{"formula": "Rb2Ni2F9", "sg": "Pm-3m", "xc": "r2SCAN+U", "computed bandgap [eV]": 1.57}
{"formula": "Na13Ca2U2P3", "sg": "R-3m, No. 166", "case": "compare: mixture", "xc": "RPBE", "RPBE band gap [eV]": 0.00}
{"formula": "K3Ag2CrTe3", "sg": "P4/nmm, No. 129", "xc": "DFT-r2SCAN", "computed minimum direct band gap [eV]": 0.24}
{"formula": "SrSmCuSe3", "sg": "Cmcm, No. 63", "xc": "DFT-PBE", "remark": "4f moments left out", "magnetization M [μ_B/atom]": 0.00}
{"formula": "Sr2MgUO6", "sg": "I4/m, No. 87", "xc": "DFT-HSE06", "computed minimum direct band gap [eV]": 4.06}
{"formula": "CuMgI3", "sg": "P-3m1, No. 164", "xc": "r2SCAN+rVV10", "ρ [g/cm3]": 5.02, "formation energy ΔEcp relative to the most competing phases [meV per atom]": 6, "crystal binding energy relative to isolated atoms [eV per atom]": 2.87}
{"formula": "RaSn2As2", "sg": "R-3m, No. 166", "xc": "rev-vdW-DF2", "enthalpy of formation [eV per atom]": -0.53}
{"formula": "NaCeSe2", "sg": "R-3m, No. 166", "xc": "DFT-PBE", "volume per atom [Å³/atom]": 28.2}
{"formula": "KLiS", "sg": "P4/nmm", "xc": "DFT-PBE", "ρ [g/cm3]": 1.97, "formation energy ΔEcp relative to the most competing phases [meV per atom]": -26, "crystal binding energy relative to isolated atoms [eV per atom]": 3.09}
{"formula": "BaGa2As2", "sg": "P2_1/c, No. 14", "expt.": "BaGa2As2 (phase not stated): density 5.53 g/cm³ (200 K, calculated from X-ray cell)", "xc": "r2SCAN+rVV10", "ρ [g/cm3]": 5.56, "formation energy ΔEcp relative to the most competing phases [meV per atom]": -30, "crystal binding energy relative to isolated atoms [eV per atom]": 3.70}
{"formula": "rubidium tetraselenotungstate", "sg": "C2/m, No. 12", "xc": "DFT-PBE", "magnetization M [μ_B/atom]": 0.00}
{"formula": "Co2FeTiS4", "sg": "Cm, No. 8", "xc": "DFT-r2SCAN", "enthalpy of formation [eV per atom]": -0.74}
{"formula": "NiCr(PO4)2", "sg": "C2/m", "xc": "DFT-r2SCAN", "maximum local magnetic moment [Bohr magnetons]": 2.03, "spontaneous magnetization [T]": 0.00, "unsigned degree of spin polarisation at EF [%]": 100, "energy change from FM to the most stable non-FM ordering [meV per magnetic atom]": -9}
{"formula": "Sr2HfSnN4", "sg": "R-3m, No. 166", "xc": "DFT-r2SCAN", "magnetization M [μ_B/atom]": 0.00}
{"formula": "RbLiCd3S4", "sg": "R3m, No. 160", "xc": "DFT-HSE06", "computed minimum direct band gap [eV]": 2.36}
{"formula": "Fe3Mo(SO4)6", "sg": "R3, No. 146", "xc": "DFT-HSE06", "HSE06 band gap [eV]": 1.09}
{"formula": "Ti2WIn", "sg": "Fm-3m, No. 225", "xc": "DFT-r2SCAN", "enthalpy of formation [eV per atom]": -0.11}
{"formula": "SmPtSn", "sg": "P-62m, No. 189", "xc": "DFT-PBE", "volume per atom [Å³/atom]": 22.8}
{"formula": "KFeBr3", "sg": "Pnma, No. 62", "xc": "r2SCAN+U", "ρ [g/cm3]": 3.94, "formation energy ΔEcp relative to the most competing phases [meV per atom]": -15}
{"formula": "ThOsI", "sg": "P-3m1", "xc": "r2SCAN+rVV10", "volume per atom [Å³/atom]": 31.1}
{"formula": "MnCoIrP", "sg": "C2/m, No. 12", "xc": "DFT-r2SCAN", "crystal binding energy relative to isolated atoms [eV per atom]": 4.89}
{"formula": "Ba2PbI6", "sg": "P-3", "xc": "DFT-HSE06", "computed minimum direct band gap [eV]": 3.38}
{"formula": "KCuFe2Se4", "sg": "P2, No. 3", "xc": "DFT-r2SCAN", "maximum local magnetic moment [Bohr magnetons]": 3.32, "spontaneous magnetization [T]": 0.00, "energy change from FM to the most stable non-FM ordering [meV per magnetic atom]": -390}
{"formula": "nickel(II) chromite", "sg": "I4_1md, No. 109", "case": "element: Ni", "xc": "PBEsol+U+V (U and V by linear response)", "largest atomic magnetic moment from PBEsol+U+V [Bohr magnetons]": 2.47}
{"formula": "Hf5Sn2S12", "sg": "C2/m, No. 12", "xc": "r2SCAN+rVV10", "magnetization M [μ_B/atom]": 0.00}
{"formula": "BaMnNiAs2", "sg": "P4/nmm, No. 129", "xc": "DFT-PBE", "magnetization M [μ_B/atom]": 0.00}
{"formula": "Mn3O2(PO4)2", "sg": "P-1", "xc": "DFT-r2SCAN", "volume per atom [Å³/atom]": 10.8}
{"formula": "VIr8", "sg": "I4/mmm, No. 139", "xc": "DFT-PBE", "K0 [GPa]": 335}
{"formula": "ZnMnCrO4", "sg": "C2/c", "xc": "r2SCAN+U", "magnetization M [μ_B/atom]": 0.00}
{"formula": "Yb3S2F4", "sg": "I4/mmm, No. 139", "xc": "DFT-PBE", "magnetization M [μ_B/atom]": 0.19}
{"formula": "Sr3TeS2", "sg": "P-3m1, No. 164", "xc": "DFT-r2SCAN", "volume per atom [Å³/atom]": 30.7}
{"formula": "copper zinc silicon selenide", "sg": "I-4, No. 82", "xc": "r2SCAN+rVV10", "volume per atom [Å³/atom]": 20.9}